Calculated properties

With DFT (PBEsol), we obtain for the band of the torsion of OH bonded to Si (the lower in wavenumber of 2 such; one mode per cell) at the reacting site after the step O-H* + SiPh(OMe)3 → O-SiPh(OMe)2* + MeOH on low-cristobalite SiO$_{2}$(101) (single-silanol coverage: 4.9 nm⁻²) (1.6 nm² cell) (remark: such values missed their lab check in r2SCAN+rVV10; the product may have lower forms; less sure, as it couples to atoms that were held) an ω$_{harm}$ of 693 cm-1.
Calculations on the band of the Ge-H stretch of GeH bonded to three Si (2 modes per cell) at the reacting site before the step H* + H* → H2(g) (at neighbouring atoms of two dimers in one row (Ge-H and Ge-H)) on otherwise unpassivated Si(001)-2×1 surface (2.4 nm² cell) with r2SCAN+rVV10 yield an intensity-weighted band center in the harmonic approximation of 2069 cm-1, a Morse estimate of the anharmonic vibrational wave number of 1989 cm-1 and a harmonic wavenumber with deuterium substituted for hydrogen of 1473 cm-1.
With DFT (PBEsol), we obtain for the band of the bend of OH bonded to two Hf (the 3rd highest in wavenumber of 5 such; 3 modes per cell) on amorphous HfO2 with 6.7 OH per nm² (1.2 nm² cell) (remark: such values missed their lab check in r2SCAN+rVV10; one small patch, and a learned potential made the glass) an intensity-weighted band center in the harmonic approximation of 777 cm-1.
With PBEsol at r2SCAN's lattice, we obtain for the H–Zn complex (H$_{\mathrm{i}}$–Zn$_{\mathrm{Al}}$) in α-Al$_{2}$O$_{3}$ [R$\bar{3}$c, #167] (charge 0, C1 symmetry, local vibrational mode: the 2nd highest of 3, a bend or wag of H across its bond to O) a harmonic vibrational wavenumber of 1272 cm-1.